DFT results

gaseous Ta2Br10 in the saturated vapor over solid Ta2Br10, molecular crystal, space group C2/m, 3 formula units per primitive cell
functional: PBE0-D4//rev-vdW-DF2
remark: the same calculation in rev-vdW-DF2 missed its lab check on differences between like compounds; melting and decomposition are ignored
equilibrium mole fraction at the temperature corresponding to a vapor pressure of 1 mmHg: 1.2e-05

gaseous ZnC8H19NO in the saturated vapor over solid Zn2(C6H14NO)2(Et)2 (C6H14NO has SMILES CC([O-])CCN(C)C), molecular crystal, SG P-1, 2 f.u./primitive cell
functional: rev-vdW-DF2
remark: this method missed its lab check on differences between like compounds; melting and decomposition are ignored; this method overstates metal-organics' vapor pressures, on average over tenfold; the volume may be wrong, to judge by measurements; this functional's sublimation energies depend on the pseudopotentials
equilibrium mole fraction at the temperature corresponding to a vapor pressure of 1 mmHg: 0.020

gaseous CuC5F6HN2 in the saturated vapor over solid Cu3(C5HF6N2)3 (C5HF6N2 has SMILES FC(F)(F)c1cc(C(F)(F)F)[n-]n1), molecular crystal, SG P-1, 2 f.u./primitive cell
functional: r2SCAN+rVV10//rev-vdW-DF2
remark: the same calculation in rev-vdW-DF2 missed its lab check on differences between like compounds; melting and decomposition are ignored; a very soft mode may overstate the entropy and pressure
equilibrium mole fraction at the temperature corresponding to a vapor pressure of 1 mmHg: 4e-16

gaseous CuC5F3H9O5P in the saturated vapor over solid Cu4(C3H9O3P)4(O2CCF3)4 (C3H9O3P has SMILES COP(OC)OC), molecular crystal, P-1, Z = 2 (primitive cell), ordered model of the disordered structure
functional: r2SCAN+rVV10//rev-vdW-DF2
remark: the same calculation in rev-vdW-DF2 missed its lab check on differences between like compounds; melting and decomposition are ignored; a very soft mode may overstate the entropy and pressure
equilibrium mole fraction at the temperature corresponding to a vapor pressure of 1 mmHg: 1

gaseous In3(C2H6Sb)3(Me)6 in the saturated vapor over solid In3(C2H6Sb)3(Me)6 (C2H6Sb has SMILES [CH3][Sb-][CH3]), molecular crystal, SG P21/c, 4 f.u./primitive cell
functional: rev-vdW-DF2
remark: this method missed its lab check on differences between like compounds; melting and decomposition are ignored; this method overstates metal-organics' vapor pressures, on average over tenfold; a very soft mode may overstate the entropy and pressure; this functional's sublimation energies depend on the pseudopotentials
equilibrium mole fraction at the temperature corresponding to a vapor pressure of 1 mmHg: 1

gaseous ZnCl2 in the saturated vapor over solid ZnCl2, 2-formula-unit primitive cell of the layered P42/nmc crystal
functional: PBE0-D4//rev-vdW-DF2
remark: the same calculation in rev-vdW-DF2 missed its lab check on differences between like compounds; melting and decomposition are ignored
equilibrium mole fraction at the temperature corresponding to a vapor pressure of 1 mmHg: 0.99

gaseous PbBr2 in the saturated vapor over solid PbBr2, chain structure, space group Pnma, 4 formula units per primitive cell
functional: r2SCAN+rVV10//rev-vdW-DF2
remark: the same calculation in rev-vdW-DF2 missed its lab check on differences between like compounds; melting and decomposition are ignored; the crystal's vibrations may need more k-points
equilibrium mole fraction at the temperature corresponding to a vapor pressure of 1 mmHg: 0.97

gaseous Ti2(OiPr)6Cl2 in the saturated vapor over solid Ti2(OiPr)6Cl2, crystal type: molecular, space group: P43212, formula units per primitive cell: 4
functional: r2SCAN+rVV10//rev-vdW-DF2
remark: the same calculation in rev-vdW-DF2 missed its lab check on differences between like compounds; melting and decomposition are ignored; a very soft mode may overstate the entropy and pressure
equilibrium mole fraction at the temperature corresponding to a vapor pressure of 1 mmHg: 0.00013